First-principles data

transition-state theory on rev-vdW-DF2//r2SCAN+rVV10 predicts that the reaction phenol → OPh* + H* (by O-H scission, opening one of the surface's Si-O bonds) on model SiOCH: methylated a-SiO$_{2}$, 2.8 Si-CH$_{3}$ nm⁻², 1.4 OH nm⁻² (1.45 nm² surface unit cell, gas-phase pressure of 10 Pa) (remark: this method missed its lab check on sticking probabilities; one patch of a glass that a learned potential made; the slab may have a lower form) has an Arrhenius parameter E$_{a}$ for the rate constant from the adsorbed state at 250 °C of 1.11 eV, a log10(k/s⁻¹) from the adsorbed state at 250 °C of 1.8, a log10 k$_{r}$ (reverse reaction, k$_{r}$ in s⁻¹) at 250 °C of 3.8 and a lg(r$_{f}$ / s⁻¹) per site, reverse reaction excluded, T = 250 °C of -4.7. transition-state theory on rev-vdW-DF2//r2SCAN+rVV10 predicts that the reaction HfCp(NMe2)3 → C11H22HfN3* + H* (by C-H scission; HfCp(NMe2)3 = (cyclopentadienyl)tris(dimethylamido)hafnium) at a full inhibitor layer of butyl(dimethylamino)dimethylsilane (bound by SiMe2(nBu)(NMe2) → SiC8H20N* + ½ H2; 2.0 per nm²) on clean W(110) (1.48 nm² surface unit cell, gas-phase pressure of 10 Pa) (remark: not checked against measurements; with estimated vibrations) has an Arrhenius parameter E$_{a}$ for the rate constant from the adsorbed state at 250 °C of 1.49 eV, a log10(k/s⁻¹) from the adsorbed state at 250 °C of -6.2 and a log10 of the reaction probability at 250 °C of -18.4. transition-state theory on rev-vdW-DF2//r2SCAN+rVV10 gives the reaction MoOF3* + H2 → MoHOF2* + HF on surface product of MoOF$_{4}$ + N-H* → N-MoOF$_{3}$* + HF on a-Si$_{3}$N$_{4}$ with 4.3 NH$_{2}$ and 4.3 NH sites per square nanometer (1.16 nm² surface unit cell, gas-phase pressure of 10 Pa) (remark: not checked against measurements; an unconfirmed saddle; its edge-sharing tetrahedra may be unusually reactive; one patch of a glass that a learned potential made; the slab has a lower form; with estimated vibrations) an Arrhenius parameter E$_{a}$ for the rate constant from the adsorbed state at 250 °C of 1.54 eV, a log10(k/s⁻¹) from the adsorbed state at 250 °C of -2.9, a log10 k$_{r}$ (reverse reaction, k$_{r}$ in s⁻¹) at 250 °C of 7.5 and a log10 of the reaction probability at 250 °C of -16.0. transition-state theory on optB88-vdW//r2SCAN+rVV10 predicts that the reaction OH* + EtOH → OEt* + H2O (EtOH = ethanol) on amorphous Al2O3 with 7.2 OH per nm² (1.11 nm² cell, gas at 10 Pa) (remark: r2SCAN+rVV10 missed its lab check on sticking probabilities; one patch of a glass that a learned potential made; the slab has a lower form) has an Arrhenius parameter E$_{a}$ for the rate constant from the adsorbed state at 250 °C of 0.81 eV, a log10(k/s⁻¹) from the adsorbed state at 250 °C of 4.9, a log10 k$_{r}$ (reverse reaction, k$_{r}$ in s⁻¹) at 250 °C of 10.3 and a log10 of the reaction probability at 250 °C of -2.2. transition-state theory on optB88-vdW//r2SCAN+rVV10 gives the reaction HfCp(NMe2)3 → C11H22HfN3* + H* (by C-H scission; HfCp(NMe2)3 = (cyclopentadienyl)tris(dimethylamido)hafnium) at a full inhibitor layer of 1-hexyne (bound by BuCCH → C6H9* + ½ H2; 6.3 per nm²), less one molecule per cell, on clean Ru(0001) (1.57 nm² surface unit cell, gas-phase pressure of 10 Pa) (remark: not checked against measurements; from a constrained structure, not a true saddle; with estimated vibrations) an Arrhenius parameter E$_{a}$ for the rate constant from the adsorbed state at 250 °C of 5.17 eV, a log10(k/s⁻¹) from the adsorbed state at 250 °C of -41.5 and a log10 of the reaction probability at 250 °C of -54.2. transition-state theory on rev-vdW-DF2//r2SCAN+rVV10 gives the reaction O-H* + HfCl4 → O-HfCl3* + HCl at a full inhibitor layer of aniline (bound by aniline + OH* → C6H6N* + H2O; 4.2 per nm²) on amorphous HfO2 with 6.7 OH per nm² (1.19 nm² cell, gas at 10 Pa) (remark: not checked against measurements; one patch of a glass that a learned potential made; with estimated vibrations) an Arrhenius parameter E$_{a}$ for the rate constant from the adsorbed state at 250 °C of 1.31 eV, a log10(k/s⁻¹) from the adsorbed state at 250 °C of 0.5, a log10 k$_{r}$ (reverse reaction, k$_{r}$ in s⁻¹) at 250 °C of -1.1, an E$_{a}$ for desorption of the gaseous product (Arrhenius, 250 °C) of 0.16 eV, a log10(k$_{des}$/s⁻¹) of the gaseous product at 250 °C of 12.7 and a log10 of the reaction probability at 250 °C of -14.0. transition-state theory on optB88-vdW//r2SCAN+rVV10 gives the reaction [C4H4N]* + MoO2Cl2 → Cl* + [C4H4N]MoO2Cl* at a full inhibitor layer of pyrrole (bound by pyrrole → C4H4N* + ½ H2; 3.9 per nm²) on bare (100) face of TiN (1.78 nm² surface unit cell, gas-phase pressure of 10 Pa) (remark: not checked against measurements; its electronic state is in doubt; other bonds change too; with estimated vibrations) an Arrhenius parameter E$_{a}$ for the rate constant from the adsorbed state at 400 °C of 0.71 eV, a log10(k/s⁻¹) from the adsorbed state at 400 °C of 7.9, a log10 k$_{r}$ (reverse reaction, k$_{r}$ in s⁻¹) at 400 °C of 9.7 and a lg(r$_{f}$ / s⁻¹) per site, reverse reaction excluded, T = 400 °C of 4.2.